Calculated properties

Task: estimate the r²SCAN result for LiNdTiO4 (P4/nmm).
Answer: nearest neighbours (Ti–O) 1.78 Å, nearest neighbours (Li–O) 2.00 Å and nearest neighbours (Nd–O) 2.34 Å

Task: estimate the r²SCAN result for YSc3O6 (P2_1/m).
Answer: band gap's slope at 300 K (by thermal expansion) 0.03 meV/K, band gap's zero point shift (by thermal expansion) 6 meV and band gap's shift at 300 K (by thermal expansion) 12 meV